Calculated properties

BEEF-vdW on rev-vdW-DF2 geometries predicts that an ordered monolayer of the silanetriol C11H27NO3Si (O-H* + R-Si(OH)3 → O-Si(OH)2R* + H2O, R = 11-aminoundecyl) on 4H-SiC(0001) slab whose top Si atoms each carry one OH (remark: not checked against measurements; on the hexagonally stacked one of this polytype's two terraces; the silanes aren't cross-linked; a small difference, which magnifies errors) has a ΔE per added molecule (3.49 → 4.07 molecules/nm², ΔE < 0 favorable) of -0.9 eV and a ΔE per added molecule (4.07 → 4.88 molecules/nm², ΔE < 0 favorable) of 3.4 eV.
BEEF-vdW on rev-vdW-DF2 geometries predicts that an ordered monolayer of the sulfonic acid C4H10O3S (R-SO3H → RSO3* + H*, R = butyl, H* on a surface anion) on pristine (110) surface of rutile SnO$_2$ (remark: not checked against measurements; sensitive to the slab's thickness; a small difference, which magnifies errors) has a ΔE per added molecule (2.33 → 3.11 molecules/nm², ΔE < 0 favorable) of -1.6 eV.
r²SCAN+rVV10 on rev-vdW-DF2 geometries predicts that an ordered monolayer of the sulfonic acid C18H38O3S (R-SO3H → RSO3* + H*, R = octadecyl, H* on a surface anion) on bare wurtzite ZnO(10-10) (remark: not checked against measurements; a small difference, which magnifies errors) has a ΔE per added molecule (2.39 → 2.98 molecules/nm², ΔE < 0 favorable) of -4.2 eV and a ΔE per added molecule (2.98 → 3.98 molecules/nm², ΔE < 0 favorable) of -3.9 eV.
rev-vdW-DF2 predicts that an ordered monolayer of the phosphonic acid C11H25O4P (R-PO(OH)2 → RPO3H* + ½ H2, R = 11-hydroxyundecyl) on pristine Al(111) (remark: not checked against measurements; a thicker slab binds a little more weakly; a small difference, which magnifies errors) has a ΔE per added molecule (3.63 → 4.15 molecules/nm², ΔE < 0 favorable) of -3.5 eV and a ΔE per added molecule (4.15 → 4.84 molecules/nm², ΔE < 0 favorable) of -2.7 eV.
r²SCAN+rVV10 on rev-vdW-DF2 geometries predicts that an ordered monolayer of the sulfonic acid C12H26O3S (R-SO3H → RSO3* + H*, R = dodecyl, H* on a surface anion) on uncoated RuO$_2$(110) substrate (remark: not checked against measurements; r2SCAN+rVV10's magnetism here may be an artefact; a small difference, which magnifies errors; at one density or more, without spin, though the layer may be magnetic) has a ΔE per added molecule (2.55 → 3.40 molecules/nm², ΔE < 0 favorable) of -2.1 eV.